compound & symmetry & theory & result \\
\hline
CaIn5Pt2 & Immm, No. 71 & r2SCAN & interband ε2 (3 eV) 12; interband ε2 (5 eV) 5.0 \\
NiRuSb2Zr2 & I-42d, No. 122 & HSE06 & calculated band gap 0.84 eV \\
Cs3LiS6Th2 & C2/m, No. 12 & r²SCAN+rVV10 shifted to the HSE06 gap & refractive index at long wavelengths 2.14; electronic permittivity 4.58; refractive index at 589 nm 2.23; birefringence at long wavelengths 0.052; birefringence at 589 nm 0.067; Abbe number 16 \\
C2Li2O6Zn & R-3, No. 148 & r2SCAN & energy above hull 19 meV/atom; cohesive energy 5.15 eV/atom; density 3.31 g/cm³ \\